{"compound": "Be7AlAsTe7", "space_group": "Pmm2", "system": "carriers: holes", "method": "HSE06 with spin-orbit coupling where it matters, at 300 K", "hole density-of-states effective mass (HSE06) [m₀]": 0.57}
{"compound": "CdSiAs2 (cadmium silicon diarsenide)", "space_group": "Pca2_1, #29", "method": "HSE06 with spin-orbit coupling where it matters, at 300 K", "hole density-of-states effective mass (HSE06) [m₀]": 0.51}
{"compound": "AlInN2", "space_group": "Pna2_1, #33", "method": "HSE06 with spin-orbit coupling where it matters, at 300 K", "hole density-of-states effective mass (HSE06) [m₀]": 2.49}
{"compound": "Be3MgTe4", "space_group": "I-42m, #121", "method": "HSE06 with spin-orbit coupling where it matters, at 300 K", "hole density-of-states effective mass (HSE06) [m₀]": 0.52}
{"compound": "BeAg2SiS4", "space_group": "Pc, #7", "system": "carriers: holes", "method": "HSE06 with spin-orbit coupling where it matters, at 300 K", "hole density-of-states effective mass (HSE06) [m₀]": 3.08}
{"compound": "Hf2N2Te", "space_group": "Immm, #71", "system": "carriers: holes", "method": "HSE06 with spin-orbit coupling where it matters, at 300 K", "hole density-of-states effective mass (HSE06) [m₀]": 2.12}
{"compound": "Mg4InPTe4", "space_group": "Imm2", "system": "carriers: holes", "method": "HSE06 with spin-orbit coupling where it matters, at 300 K", "hole density-of-states effective mass (HSE06) [m₀]": 0.76}
{"compound": "Mg2Ba6Li4NF17", "space_group": "Cmmm, #65", "system": "carriers: holes", "method": "HSE06 with spin-orbit coupling where it matters, at 300 K", "hole density-of-states effective mass (HSE06) [m₀]": 4.26}
{"compound": "BeCu2SiSe2S2", "space_group": "Pc, #7", "method": "HSE06 with spin-orbit coupling where it matters, at 300 K", "hole density-of-states effective mass (HSE06) [m₀]": 0.98}
{"compound": "CuPt-ordered AlGaAs2", "method": "HSE06 with spin-orbit coupling where it matters, at 300 K", "hole density-of-states effective mass (HSE06) [m₀]": 0.59}
{"compound": "InAlP2", "space_group": "Cm", "method": "HSE06 with spin-orbit coupling where it matters, at 300 K", "hole density-of-states effective mass (HSE06) [m₀]": 0.70}
{"compound": "Be2CdMgTe4", "space_group": "I-42m, #121", "method": "HSE06 with spin-orbit coupling where it matters, at 300 K", "hole density-of-states effective mass (HSE06) [m₀]": 0.37}
{"compound": "IrTlS2", "space_group": "R-3m, #166", "method": "HSE06 with spin-orbit coupling where it matters, at 300 K", "hole density-of-states effective mass (HSE06) [m₀]": 1.92}
{"compound": "CaH2 (calcium dihydride)", "space_group": "Fm-3m, #225", "method": "HSE06 with spin-orbit coupling where it matters, at 300 K", "hole density-of-states effective mass (HSE06) [m₀]": 0.29}
{"compound": "Th2SrBaRb2Cs2O8", "space_group": "C2/m, #12", "system": "carriers: holes", "method": "HSE06 with spin-orbit coupling where it matters, at 300 K", "hole density-of-states effective mass (HSE06) [m₀]": 2.21}
{"compound": "TaIn3S4", "space_group": "I-43m, #217", "method": "HSE06 with spin-orbit coupling where it matters, at 300 K", "hole density-of-states effective mass (HSE06) [m₀]": 10.33}